Calculated properties

We ran DFT (r2SCAN) on Gd3ScO6 (space group R-3) and found that its volume is 14.7 Å³/atom.
When Os2MnSi (space group #225) is calculated with DFT (r2SCAN), the volume is 12.9 Å³/atom.